Computed values

Task: estimate the LAK on r²SCAN geometries result for a Ga atom (bonded to 4 O; 2.80 Å from the defect) at an O vacancy holding one H (charge +1; as H on metal; the missing O was bonded to 1 In, 2 Ga and 1 Zn; nearest metals Ga at 1.8 Å, In at 2.0 Å, Ga at 2.6 Å, Zn at 3.1 Å and Ga at 3.2 Å) in non-crystalline In–Ga–Zn oxide with [In]:[Ga]:[Zn] = 3:2:1 (remark: such values missed their lab check; a learned potential made the glass).
Answer: ⁷¹Ga quadrupolar coupling constant C_Q 9.1 MHz

Q: What does optB88-vdW//rev-vdW-DF2 give for CH2OH adsorbed on Ru(10-15) precovered with 1.8 acac per nm² (1.69 nm² cell, acac: acetylacetonate) (remark: the same calculation in rev-vdW-DF2 missed its lab check on clean surfaces)?
A: The ΔE_form with CH4, H2O and H2 gases as the energy reference is 0.10 eV.

Task: estimate the r²SCAN+rVV10 result for monoclinic (P21/c) HfO2 with La on 12.5% and Si on 6.25% of cation sites and compensating vacancies on 3.12% of O sites (relaxed lattice parameters and positions (zero stress), one Hf26La4Si2O62 SQS, no configurational averaging) (remark: a more distorted form of the stress-free monoclinic phase is lower).
Answer: effective coordination number of lanthanum 6.4, average bond distance of La to its bonded neighbors 2.385 Å, effective coordination number of hafnium 6.3, average bond distance of Hf to its bonded neighbors 2.114 Å, effective coordination number of silicon 4.8 and average bond distance of Si to its bonded neighbors 1.736 Å

Q: What does HSE06 on r²SCAN geometries give for an O atom (bonded to 4 In; 3.89 Å from the defect) at interstitial H (charge -1; as H on metal; nearest metals In at 1.9 Å, In at 2.0 Å, In at 2.8 Å, In at 3.3 Å and In at 3.6 Å) in glassy In2O3 (remark: such values missed their lab check; a learned potential made the glass; usually not the lowest form at this charge)?
A: The ¹⁷O NMR quadrupolar coupling parameter C_Q is 3.28 MHz.

Q: What does DD-r²SCAN give for a pair made of a Ni interstitial and a substitutional In atom (Ni_i–In_Si) in diamond cubic silicon in Fd-3m (total magnetic moment 0 μB for q = +1 and 1 μB for q = 0) (remark: such values missed their lab check)?
A: The spectral width of the emission at T = 0 K (e⁻ capture, initial q = +1) is 0.10 eV.

Q: What does GGA-PBEsol give for the band of the antisymmetric Al-O stretch of O bonded to two Al and Hf (mixed with the skeletal bend at Al bonded to six O; antisymmetric Al-O stretch of OH bonded to two Al; one mode per cell) at the reacting site after the step O-H* + Hf(OMe)4 → O-Hf(OMe)3* + MeOH on hydroxylated α-Al2O3(0001) (15.3 bridging OH/nm²) (1.4 nm² surface cell) (remark: such values missed their lab check in r2SCAN+rVV10; the product may have lower forms; less sure, as it couples to atoms that were held)?
A: The band position (harmonic approximation) is 618 cm⁻¹.

Q: What does r²SCAN give for a pair made of a H interstitial and a Mo-on-W substitution (H_i–Mo_W) in 2H-tungsten disulfide in P63/mmc (2H polytype, at the measured lattice, charge +1, Cs symmetry, local vibrational mode: the 2nd highest of 5)?
A: The harmonic frequency shift on replacing the defect's hydrogen with deuterium is -461.2 cm⁻¹ and the ratio of harmonic wavenumbers before and after replacing the H atom in the defect with deuterium is 1.411.

Q: What does PBEsol on HSE06 geometries give for a Cu-on-La substitution (Cu_La) in A-type lanthana (charge -1, spin 1/2, about Cs symmetry, nucleus: La with 7 O at 2.33 to 2.95 Å, 4.01 Å from the atom with the most spin)?
A: The net unpaired spin inside the atomic Voronoi polyhedron is 0.005 electrons.

Task: estimate the r²SCAN result for Fe on Ti's site in Ti2AlN in P63/mmc (remark: not checked against measurements).
Answer: heat of solution of iron (references: bulk Fe and bulk Ti) 2.49 eV

Task: estimate the HSE result for a pair made of the O vacancy and a Zr-on-Hf substitution (V_O–Zr_Hf) in monoclinic hafnia in P21/c (charge -1, spin 1/2, on the O site with 4 Hf at a mean 2.20 Å, about C1 symmetry, nucleus: Hf with 7 O at 2.04 to 2.25 Å, 5.74 Å from the atom with the most spin).
Answer: net unpaired spin inside the atomic Voronoi polyhedron 0.007 electrons and integrated d spin density inside the atomic PAW sphere 0.006 electrons

Q: What does r²SCAN+rVV10 give for the reaction 1/2 Br2(g) → Br(surface) on Br/4H-SiC(11-20) at 1.9 Br per nm², starting from the bare surface (1.07 nm² supercell) (remark: this method missed its lab check on metals)?
A: The mean differential reaction energy over the range from zero to this coverage is -1.95 eV.

Task: estimate the LAK on r²SCAN geometries result for a Ga atom (bonded to 4 O at 1.82 to 1.97 Å) in non-crystalline In–Ga–Zn oxide with [In]:[Ga]:[Zn] = 1:4:1 (pristine, quenched model 6) (remark: such values missed their lab check; a learned potential made the glass).
Answer: ⁷¹Ga quadrupolar coupling constant C_Q 25.3 MHz